Simulation summary

Crystal & Symmetry & Case & Theory & Electron affinity [eV] \\
\hline
(100) monoclinic RbAgO$_2$ surface & C2/c, #15 & thickness t = 13.1 Å & r2SCAN meta-GGA & 4.1 \\
(100) tetragonal BaMgBiF surface & P4/nmm, #129 & thickness t = 13.9 Å & DFT-LDA & 2.7 \\
rhombohedral Zr$_3$TiS$_8$ & R-3m, #166 & freestanding sheet, layer count 3 & DFT-LDA & 6.0 \\
(101) tetragonal Ca$_3$Ga$_2$O$_6$ surface & I4/mmm, #139 & thickness t = 7.4 Å & HSE12 & 2.6 \\